Crystal & Symmetry & Case & Method & Electrons' deformation potential [eV] \\
\hline
Ca3Cu2Zn2P4 & P-3m1, #164 & temperature: 300, bands: hse06, carriers: electrons, doping: 19 & strained cells' levels (r2SCAN, without spin-orbit coupling) & 3.1 \\
chalcopyrite copper gallium ditelluride & - & temperature: 600, bands: hse06, carriers: electrons, doping: 19 & strained cells' levels (r2SCAN, without spin-orbit coupling) & 7.1 \\
Ag2ZnSiTe4 & I-4, #82 & temperature: 300, bands: hse06, carriers: electrons, doping: 19 & strained cells' levels (r2SCAN, without spin-orbit coupling) & 5.1 \\
CdZnSb3As & P21/c & - & strained cells' levels (r2SCAN, without spin-orbit coupling) & 2.1 \\
BiRhSe & Pbca & temperature: 600, bands: hse06, carriers: electrons, doping: 19 & strained cells' levels (r2SCAN, without spin-orbit coupling) & 3.3 \\
ordered Mg0.5Hg0.5Te & R3m, #160 & - & strained cells' levels (r2SCAN, without spin-orbit coupling) & 4.2 \\
Cu4TiTeSe3 & R3m & temperature: 300, bands: hse06, carriers: electrons, doping: 19 & strained cells' levels (r2SCAN, without spin-orbit coupling) & 2.2 \\
Ba2PtTe & Fm-3m, #225 & temperature: 600, bands: hse06, carriers: electrons, doping: 19 & strained cells' levels (r2SCAN, without spin-orbit coupling) & 3.0 \\
BaCu2GeSe4 & P3_121, #152 & - & strained cells' levels (r2SCAN, without spin-orbit coupling) & 5.0 \\
Ge3TeSe2 & Pnma, #62 & temperature: 600, bands: hse06, carriers: electrons, doping: 19 & strained cells' levels (r2SCAN, without spin-orbit coupling) & 4.3 \\
Sb2Se3 & P21/m & temperature: 600, bands: hse06, carriers: electrons, doping: 19 & strained cells' levels (r2SCAN, without spin-orbit coupling) & 3.4 \\
Zn3TeSe2 & Cc, #9 & - & strained cells' levels (r2SCAN, without spin-orbit coupling) & 6.6 \\
Cd2SbAs & Pca21 & - & strained cells' levels (r2SCAN, without spin-orbit coupling) & 2.7 \\
BiRhTe & P213 & temperature: 600, bands: hse06, carriers: electrons, doping: 19 & strained cells' levels (r2SCAN, without spin-orbit coupling) & 2.4 \\
Ag2PdO3 & R3c, #161 & temperature: 900, bands: hse06, carriers: electrons, doping: 19 & strained cells' levels (r2SCAN, without spin-orbit coupling) & 4.0 \\
BaCd2Sb2 & Pnma, #62 & temperature: 600, bands: hse06, carriers: electrons, doping: 19 & strained cells' levels (r2SCAN, without spin-orbit coupling) & 2.7 \\
CsInAs4 & C2, #5 & temperature: 600, bands: hse06, carriers: electrons, doping: 19 & strained cells' levels (r2SCAN, without spin-orbit coupling) & 2.1 \\
HgZn3Sb8 & P21 & temperature: 600, bands: hse06, carriers: electrons, doping: 19 & strained cells' levels (r2SCAN, without spin-orbit coupling) & 1.7 \\
SnGeTe2 & P63mc & - & strained cells' levels (r2SCAN, without spin-orbit coupling) & 2.3 \\
RbGaSb4 & Pnma, #62 & temperature: 600, bands: hse06, carriers: electrons, doping: 19 & strained cells' levels (r2SCAN, without spin-orbit coupling) & 3.9 \\
Ag2MgGeTe4 & I-42m, #121 & temperature: 600, bands: hse06, carriers: electrons, doping: 19 & strained cells' levels (r2SCAN, without spin-orbit coupling) & 3.7 \\
Si2Te3 & P1 & temperature: 600, bands: hse06, carriers: electrons, doping: 19 & strained cells' levels (r2SCAN, without spin-orbit coupling) & 1.1 \\
Tl2InGaTe4 & P4/nbm & - & strained cells' levels (r2SCAN, without spin-orbit coupling) & 1.5 \\
SrPb3Se4 & Pm-3m, #221 & temperature: 900, bands: hse06, carriers: electrons, doping: 19 & strained cells' levels (r2SCAN, without spin-orbit coupling) & 1.0 \\
GaPSe4 & P-42c & - & strained cells' levels (r2SCAN, without spin-orbit coupling) & 2.1 \\
NaCu7Ti2Se8 & P-4m2 & temperature: 300, bands: hse06, carriers: electrons, doping: 19 & strained cells' levels (r2SCAN, without spin-orbit coupling) & 1.8 \\
CsInSb4 & Pnma & temperature: 600, bands: hse06, carriers: electrons, doping: 19 & strained cells' levels (r2SCAN, without spin-orbit coupling) & 3.5 \\
Zn4SiO6 & P3, #143 & temperature: 300, bands: hse06, carriers: electrons, doping: 19 & strained cells' levels (r2SCAN, without spin-orbit coupling) & 3.9 \\
BaMg4SnBi2 & R-3m, #166 & temperature: 900, bands: hse06, carriers: electrons, doping: 19 & strained cells' levels (r2SCAN, without spin-orbit coupling) & 3.2 \\
ordered In0.5Al0.5Sb & I-42d, #122 & temperature: 300, bands: hse06, carriers: electrons, doping: 19 & strained cells' levels (r2SCAN, without spin-orbit coupling) & 6.0 \\
marcasite-type ruthenium diantimonide & Pnnm, #58 & - & strained cells' levels (r2SCAN, without spin-orbit coupling) & 1.9 \\
CdAs & Pbca & temperature: 900, bands: hse06, carriers: electrons, doping: 19 & strained cells' levels (r2SCAN, without spin-orbit coupling) & 3.2 \\